crystal, space group, method, remark, E_form [eV atom⁻¹]
Fe3Al2Ge, No. 164, DFT (PBEsol), -, -0.34
Hf2OsPdP2, No. 115, TPSS, -, -0.58
Co3NiCu2, No. 38, AM05, doubtful: it includes the strain energy of another functional's geometry, 0.13
Zr2IrNi3, R-3m, PET-OMat-S (machine-learned potential), -, -0.57